DFT results

IrAl (No. 221), vacancy-mediated chromium diffusion, substitutional on the Al site, paired with V_Al by r2SCAN (remark: not checked against measurements; the ideal crystal is unstable in this method) => vacancy–solute binding energy, positive for attraction -0.08 eV
W2C (P-31m), Y migration by the vacancy mechanism, on W's site, paired with a vacancy of W by optB86b-vdW on r2SCAN geometries (remark: not checked against measurements) => vacancy–solute binding energy, positive for attraction 0.38 eV
Ni2Si (dinickel silicide) (No. 62), vacancy-mediated potassium diffusion, substitutional on the Ni site, paired with a Ni vacancy, b < a < c setting by optB86b-vdW on r2SCAN geometries (remark: not checked against measurements; the host rearranges differently round the pair and the lone vacancy; in the lowest pair an atom of Si has filled the Ni vacancy and left its own site empty) => vacancy–solute binding energy, positive for attraction 0.65 eV
NbAl3 (niobium trialuminide) (No. 139), vacancy-mediated rhenium diffusion, starting from Re_Al + V_Al, lowest-energy pair with Re moved to the Nb site by optB86b-vdW on r2SCAN geometries (remark: not checked against measurements; the host rearranges differently round the pair and the lone vacancy) => vacancy–solute binding energy, positive for attraction 0.76 eV